DFT results

- Al3PAs2 (I-4m2): r2SCAN S-wave velocity of the polycrystalline material 3.799 km s⁻¹, ΘD (elastic) 448.1 K
- TaNb2MoCo8 (P3m1): PBEsol S-wave velocity of the polycrystalline material 3.218 km s⁻¹, ΘD (elastic) 467.1 K
- Co3Pt4Cu5 (P3m1): r2SCAN S-wave velocity of the polycrystalline material 2.268 km s⁻¹, ΘD (elastic) 323.2 K
- ScNbO4 (Cmmm): LDA S-wave velocity of the polycrystalline material 4.387 km s⁻¹, ΘD (elastic) 647.7 K
- Cr7Ga (I4/mmm): r2SCAN (remark: doubtful) S-wave velocity of the polycrystalline material 4.170 km s⁻¹, ΘD (elastic) 575.1 K
- Lu2TeS (R3m): HSE06 S-wave velocity of the polycrystalline material 2.400 km s⁻¹, ΘD (elastic) 278.1 K
- MgTiCdGa (Pmmm): PBEsol S-wave velocity of the polycrystalline material 2.942 km s⁻¹, ΘD (elastic) 375.2 K
- Mn2Rh3Ge (P63/mmc): r2SCAN (remark: not the ground state) S-wave velocity of the polycrystalline material 2.612 km s⁻¹, ΘD (elastic) 353.0 K
- USnS (P4/nmm): PBEsol S-wave velocity of the polycrystalline material 2.388 km s⁻¹, ΘD (elastic) 284.2 K
- MgAl2Se4 (Ama2): MACE-MPA-0 (machine-learned potential) S-wave velocity of the polycrystalline material 2.342 km s⁻¹, ΘD (elastic) 261.3 K
- Cu2ZnTiS2Se2 (Fmm2): PBEsol S-wave velocity of the polycrystalline material 1.898 km s⁻¹, ΘD (elastic) 236.5 K
- SnCd3Se4 (P2/c): PET-OMat-S (machine-learned potential) S-wave velocity of the polycrystalline material 1.949 km s⁻¹, ΘD (elastic) 222.5 K
- Ir8Fe (I4/mmm): r2SCAN S-wave velocity of the polycrystalline material 3.123 km s⁻¹, ΘD (elastic) 428.2 K
- TiIr2 (Fd-3m): HSE06 S-wave velocity of the polycrystalline material 3.010 km s⁻¹, ΘD (elastic) 400.5 K
- Gd3O2F4 (I4/mmm): r2SCAN S-wave velocity of the polycrystalline material 2.920 km s⁻¹, ΘD (elastic) 412.6 K
- Mn5Fe3 (Cmmm): PBEsol (remark: doubtful) S-wave velocity of the polycrystalline material 4.153 km s⁻¹, ΘD (elastic) 626.8 K